Computed values

tetragonal Pt<sub>2</sub>Si
functional: DFT (r2SCAN)
net magnetization: 0.0 μB/atom

MgGePCl<sub>3</sub> (space group Pm)
functional: r2SCAN+rVV10
net magnetization: 0.0 μB/atom

RbScO2 (space group P63/mmc)
functional: DFT (r2SCAN)
net magnetization: 0.0 μB/atom

Rb<sub>2</sub>LiCuTe<sub>2</sub> (space group P-4m2)
functional: r2SCAN+rVV10
net magnetization: 0.0 μB/atom

β-cristobalite SiO<sub>2</sub> (space group I-42d)
functional: DFT (r2SCAN)
net magnetization: 0.0 μB/atom

Ti<sub>5</sub>AlC<sub>3</sub>H (space group R3m)
functional: r2SCAN+rVV10
net magnetization: 0.0 μB/atom

Li<sub>2</sub>Ag<sub>5</sub>In (space group I4/mmm)
functional: DFT (r2SCAN)
net magnetization: 0.0 μB/atom

GeAsP (space group Pmc2<sub>1</sub>)
functional: optB86b-vdW
net magnetization: 0.0 μB/atom

BaIrBi (space group P2<sub>1</sub>3)
functional: DFT (r2SCAN)
net magnetization: 0.0 μB/atom

Y<sub>2</sub>Rh<sub>3</sub>Si (space group R-3m)
functional: DFT (r2SCAN)
net magnetization: 0.0 μB/atom

BiGaSe3 (space group C2/m)
functional: r2SCAN+rVV10
net magnetization: 0.0 μB/atom

GaSn<sub>2</sub>TaO<sub>6</sub> (space group R3)
functional: r2SCAN+rVV10
net magnetization: 0.0 μB/atom

GaTeCl (space group P3m1)
functional: HSE06+D3
net magnetization: 0.0 μB/atom

NaSnBi (space group P6<sub>3</sub>mc)
functional: r2SCAN+rVV10
net magnetization: 0.0 μB/atom

La<sub>2</sub>Zn<sub>5</sub>Pb (space group Cmcm)
functional: DFT (r2SCAN)
net magnetization: 0.0 μB/atom

La4URu2 (space group No. 15)
functional: DFT (r2SCAN)
net magnetization: 0.0 μB/atom

hexagonal La2O2S (space group P-3m1)
functional: hybrid DFT (HSE06)
net magnetization: 0.0 μB/atom

Sr<sub>2</sub>AlSiC<sub>6</sub> (space group P-6m2)
functional: DFT-PBEsol
net magnetization: 0.0 μB/atom

CdSb<sub>2</sub>Se (space group P6<sub>3</sub>mc)
functional: r2SCAN+rVV10
net magnetization: 0.0 μB/atom

BaPtAg<sub>3</sub> (space group I4mm)
functional: DFT (r2SCAN)
net magnetization: 0.0 μB/atom

Ba<sub>2</sub>CrS<sub>2</sub>Br<sub>2</sub> (space group I4/mmm)
functional: r2SCAN+rVV10
net magnetization: 0.0 μB/atom

HfCoSi (space group Pnma)
functional: DFT (r2SCAN)
net magnetization: 0.3 μB/atom

(NF4)(BrF4) (space group I-4)
functional: r2SCAN+D4
net magnetization: 0.0 μB/atom

Pd2AlGe (space group Fm-3m)
functional: DFT (r2SCAN)
net magnetization: 0.0 μB/atom

In<sub>2</sub>O<sub>2</sub>(C<sub>4</sub>O<sub>4</sub>) (space group C2/m)
functional: r2SCAN+rVV10
net magnetization: 0.0 μB/atom

HOF (space group P2<sub>1</sub>2<sub>1</sub>2<sub>1</sub>)
functional: HSE06+D3
net magnetization: 0.0 μB/atom

TiSnO<sub>3</sub> (space group P-31m)
functional: r2SCAN+rVV10
net magnetization: 0.0 μB/atom

LiCrF<sub>4</sub> (space group Cmmm)
functional: r2SCAN+U
remark: the magnetic order is undecided
net magnetization: 0.5 μB/atom

HgZnSe2 (space group I-42d)
functional: r2SCAN+rVV10
net magnetization: 0.0 μB/atom

(NH<sub>4</sub>)<sub>2</sub>Te (space group Fm-3m)
functional: r2SCAN+D4
net magnetization: 0.0 μB/atom

NaSrHg2Sn2 (space group P-6m2)
functional: DFT (r2SCAN)
net magnetization: 0.0 μB/atom

InAl2As3 (space group Imm2)
functional: r2SCAN+rVV10
net magnetization: 0.0 μB/atom